DFT results

* Ca2PbI6 in R-3m: r2SCAN+rVV10 effective mass of holes in the a–b plane 2.2 m_0, c-axis hole effective mass 5.5 m_0
* monoclinic AgMoO6Sr2 in P21/c, monoclinic: r2SCAN meta-GGA mh* (∥ a) 1.5 m_0, b-axis hole effective mass 1.7 m_0, hole effective mass perpendicular to the ab plane 5.5 m_0
* orthorhombic CuF5Ga in Immm, orthorhombic: r2SCAN meta-GGA mh* (∥ a) 2.9 m_0
* monoclinic Li4P2O7 (lithium diphosphate) in C2/c, monoclinic: r2SCAN meta-GGA hole mass 17° off the c-axis 5.4 m_0, b-axis hole effective mass 30 m_0, mh* (17° from a*) 45 m_0
* orthorhombic Cl4NaSc in Pbcn, orthorhombic: r2SCAN+rVV10 b-axis hole effective mass 6.2 m_0, mh* (∥ a) 6.5 m_0, c-axis hole effective mass 6.7 m_0
* CdAlCl4 in P-1: r2SCAN+rVV10 hole effective mass at 30° from the normal to the ac plane 4.1 m_0, mh at 21° to [100] 6.8 m_0, m*h (2° off [1−1−1]) 12 m_0
* tetragonal Cl4MgSr in I41/a, tetragonal: r2SCAN+rVV10 effective mass of holes in the a–b plane 3.0 m_0, c-axis hole effective mass 41 m_0
* hexagonal O9PuRb2Si3 in P63/m, hexagonal: r2SCAN meta-GGA c-axis hole effective mass 3.1 m_0
* monoclinic BrCl2Ir in C2/m, monoclinic: r2SCAN+rVV10 m*h (14° off [10−1]) 0.94 m_0, b-axis hole effective mass 1.8 m_0, m*h (15° off [101]) 2.9 m_0
* monoclinic Ca2Ta2O7 (calcium pyrotantalate) in P21, monoclinic: r2SCAN meta-GGA b-axis hole effective mass 2.3 m_0, mh at 6° to [100] 10 m_0, valence-band hole effective mass at an angle of 6° to the reciprocal axis c* 16 m_0
* tetragonal Cl4Fr2Hg in I4/mmm, tetragonal: r2SCAN+rVV10 effective mass of holes in the a–b plane 0.40 m_0
* triclinic F2MgMn2O8P2 in P1, triclinic: r2SCAN+U m*h (24° off [111]) 1.9 m_0, m*h (6° off [1−11]) 4.4 m_0, mh at 16° to [100] 14 m_0
* orthorhombic Br2ClSrTl in Cmcm, orthorhombic: r2SCAN+rVV10 mh* (∥ a) 1.4 m_0, b-axis hole effective mass 1.5 m_0, c-axis hole effective mass 1.7 m_0
* monoclinic CoCs3O5Rb3Zn in Cm, monoclinic: r2SCAN+U m*h (5° off [101]) 30 m_0, m*h (3° off [10−1]) 39 m_0
* trigonal CaCl6PbV in P-31c, trigonal: r2SCAN+U+rVV10 effective mass of holes in the a–b plane 22 m_0
* BaC2O2N2 in R-3c: r2SCAN meta-GGA effective mass of holes in the a–b plane 11 m_0, c-axis hole effective mass 45 m_0
* rhombohedral BaBe2F8V in R-3, rhombohedral: r2SCAN+U effective mass of holes in the a–b plane 45 m_0
* tetragonal KLi2S4Sb in I-42m, tetragonal: r2SCAN meta-GGA effective mass of holes in the a–b plane 2.8 m_0, c-axis hole effective mass 2.4 m_0
* CaSnF4 in P4/mmm: r2SCAN meta-GGA effective mass of holes in the a–b plane 6.2 m_0, c-axis hole effective mass 1.6 m_0
* rhombohedral MgO12Re2Sr4 in R-3m, rhombohedral: r2SCAN meta-GGA effective mass of holes in the a–b plane 2.8 m_0, c-axis hole effective mass 4.8 m_0
* V4Mo2O13 in P1: r2SCAN+U mh* (39° from a*) 1.0 m_0, effective mass of holes at 42° to the b-axis 12 m_0
* ZrSn(PO4)2 in C2/m: r2SCAN meta-GGA hole mass 18° off the c-axis 0.95 m_0, b-axis hole effective mass 2.5 m_0, mh* (18° from a*) 3.2 m_0
* monoclinic Br2FSnTl in P21/m, monoclinic: r2SCAN+rVV10 b-axis hole effective mass 0.60 m_0, m*h (17° off [10−1]) 0.87 m_0, m*h (15° off [101]) 5.8 m_0
* trigonal Cl6InNaTh in P-31c, trigonal: r2SCAN+rVV10 effective mass of holes in the a–b plane 1.4 m_0, c-axis hole effective mass 0.86 m_0